orthorhombic Th<sub>2</sub>CaSb<sub>3</sub> (Immm, No. 71)
functional: DFT (r2SCAN)
net moment: 0.00 μB/atom

rhombohedral TiAlBiSrO<sub>6</sub> (R3, No. 146)
functional: DFT (r2SCAN)
net moment: 0.00 μB/atom

β-GaTe
functional: DFT (r2SCAN)
net moment: 0.00 μB/atom

trigonal Zr<sub>2</sub>LiN<sub>3</sub> (P-3m1, No. 164)
functional: r²SCANh
net moment: 0.00 μB/atom

rhombohedral Ti<sub>2</sub>HfC<sub>2</sub> (R-3m, No. 166)
functional: DFT (r2SCAN)
net moment: 0.00 μB/atom

orthorhombic Co<sub>3</sub>NbTa<sub>2</sub>Si<sub>3</sub> (Imm2, No. 44)
functional: DFT (r2SCAN)
net moment: 0.00 μB/atom

monoclinic TiCaF<sub>5</sub> (C2/c, No. 15)
functional: r²SCAN+U+rVV10
remark: the magnetic order is undecided
net moment: 0.14 μB/atom

triclinic Ti<sub>5</sub>W<sub>7</sub>O<sub>52</sub>P<sub>8</sub> (P-1, No. 2)
functional: r²SCAN+U
remark: the magnetic order is undecided
net moment: 0.03 μB/atom

monoclinic PtZn<sub>2</sub>O<sub>4</sub> (P2/c, No. 13)
functional: DFT (r2SCAN)
net moment: 0.00 μB/atom

ilmenite-type TiSnO3 (R-3)
functional: r²SCAN+rVV10
net moment: 0.00 μB/atom

CsTiNbVW8Si22N44 (Pm)
functional: DFT (r2SCAN)
net moment: 0.00 μB/atom

orthorhombic Hf<sub>5</sub>B<sub>6</sub> (Cmmm, No. 65)
functional: DFT (r2SCAN)
net moment: 0.00 μB/atom